First-principles data

| Crystal | Space group | Method | Remark | Result |
|---|---|---|---|---|
| rhombohedral molybdenum disulfide (0001) covered by hexagonal palladium silicide (0001) | - | r2SCAN+rVV10 | this method failed a lab check: work of separation | work of separation 1.15 J/m² |
| orthorhombic lanthanum gallate | Pnma | DFT (r2SCAN) | a coarse k-mesh leaves it low | electronic permittivity 4.6 |
| orthorhombic Rb2P3(111) covered by monoclinic titanium monoxide (20-1) | - | r2SCAN+rVV10 with HSE06 band edges | this method failed a lab check: a barrier's change between two metals on one substrate | electron barrier 0.50 eV; hole barrier 0.85 eV |
| indium monoselenide (0001) [P-6m2]/cubic gallium arsenide (111)B stack | - | r2SCAN+rVV10 with HSE06 band edges | - | valence offset (film less substrate) -1.33 eV; conduction offset (film less substrate) -1.54 eV |
| cubic MgSe2(110)/trigonal platinum disulfide (0001) stack | - | r2SCAN+rVV10 with HSE06 band edges | - | valence offset (film less substrate) -0.28 eV; conduction offset (film less substrate) 1.18 eV |
| α-Ga2O3(0001) with a ZrGa2 overlayer | - | r2SCAN with HSE06 band edges | this method failed its lab check | electron barrier 0.25 eV; hole barrier 4.37 eV |
| germanium(110) with a ZrRh3 overlayer | - | DFT (r2SCAN) | - | interface energy -0.09 J/m² |
| monoclinic HZO(001) [ferroelectric hafnia (100)] covered by bcc sodium(110) | - | r2SCAN+rVV10 | - | shortest distance across 2.32 Å; interface dipole -0.98 eV |